DFT results

Nb5Cu (P4/mmm, #123)
functional: MACE-MPA-0 (machine-learned potential)
mean atomic volume: 17 Å3/atom

CuHg2ScSe4 (I-4), on the lattice of CuHg2AlSe4
functional: HSE06
calculated band gap Eg: 1.8 eV

Rb4RhO4 (C2/m)
functional: r2SCAN
mean atomic volume: 21 Å3/atom

NbTaCo (Imma, #74)
functional: PBEsol
ΔEf: -0.1 eV per atom

CuAgMnSnSe4 (I-4, #82)
functional: r2SCAN
calculated band gap Eg: 0.0 eV

Li6Br2I3Cl (P1, #1)
functional: PBEsol
G_VRH: 5.87 GPa
Hill Young's modulus EH: 15.96 GPa
Γ-point frequency of the computational cell's topmost phonon branch: 360.1 1/cm
enthalpy of mixing ΔH_mix from the Imm2 end members Li3BrI2 and Li3BrCl2: 6.132 meV/atom
Poisson's ratio from the Hill-averaged bulk and shear moduli: 0.359
longitudinal sound speed in the polycrystalline material: 2.909 km s⁻¹

AgSO4 (I-4, #82)
functional: MACE-MPA-0 (machine-learned potential)
remark: doubtful: it relaxed to a cell whose proportions differ from the given one's by over 8%
G_VRH: 11.60 GPa
Hill Young's modulus EH: 28.05 GPa
elastic stiffness c11: 51.66 GPa
elastic stiffness c12: -4.44 GPa
elastic stiffness c13: 12.42 GPa
elastic stiffness c33: 14.94 GPa

RuPdInGa (Pmmm)
functional: PET-OMAD-S (machine-learned potential)
bulk elastic modulus: 165 GPa

Mn2Fe4Al3In3 (I4/mmm, #139)
functional: PBEsol
remark: doubtful
average nearest-neighbor distance: 2.657 angstrom
lattice constant c: 21.62 angstrom

Sn3Ge3S3TeSe2 (Cm, #8)
functional: PET-MAD-S 1.6 (machine-learned potential)
mean atomic volume: 26 Å3/atom

GaAl2P3 (C2221, #20)
functional: SCAN
remark: doubtful: it includes the strain energy of another functional's geometry
ΔEf: -0.7 eV per atom

Ge5SSeTe3 (Cm, #8), under biaxial strain of -2% in the (001) plane
functional: HSE06
minimum optical phonon frequency ω_min at the Γ point (imaginary modes negative): 42.20 1/cm